| Crystal | Space group | Method | net magnetic moment μ [μB/atom] |
|---|---|---|---|
| Co3Ga3Ge | R-3m | r²SCAN | 0.24 |